At the r2SCAN+rVV10 level, InAlSe2S (Cc) shows a density of 4.36 g/cm³, an E_hull (compound itself excluded from the hull) of 16 meV/atom and an energy of cohesion of 3.88 eV per atom. According to r2SCAN+rVV10, InC (Pma2) has a V/N of 17.5 Å³ per atom.